- Zn diffusion along the coincidence interface of Mo(110) with β-Si3N4(0001), matched at 15:2 surface cells, rotated by 19.5°, Si3N4 strained by 3.6% and 1.5%: DFT (r2SCAN) (remark: this method missed its lab check; an idealized interface) migration energy of the substitutional zinc–molybdenum vacancy complex along [-111] 2.86 eV, migration energy of the substitutional zinc–molybdenum vacancy complex along [1-12] 2.86 eV, Em(Zn_i) along [-111], interstitial or interstitialcy 3.01 eV, Em(Zn_i) along [1-12], interstitial or interstitialcy 3.01 eV